First-principles data

Within DFT-r2SCAN, HfZrTi2N4 in No. 47 (biaxially strained by +1.6% in the (010) plane) (remark: doubtful) is found to have a total energy per atom referenced to zero strain of 9.948 meV atom⁻¹.
CdZn2Te3 in No. 156 was studied in DFT (LDA), where its hole effective mass (harmonic mean over directions) equals 0.183 m_e.
Within DFT (LDA), cubic magnesium dioxide (+1% (110) biaxial strain, out-of-plane dimension fixed) (remark: without LO-TO splitting) is found to have a highest Γ-point phonon frequency of 919 cm^-1.
SnSiO4 in C2 (+1% uniaxial strain along [010]) was studied in DFT-PBE, where its cell parameter a equals 9.117 Å, its b lattice parameter equals 5.324 Å, its c-axis length equals 9.167 Å, its mass density equals 3.148 g cm⁻³, its ⟨dNN⟩ equals 1.768 Å and its minimum first-shell coordination distance d_min of Sn equals 1.950 Å.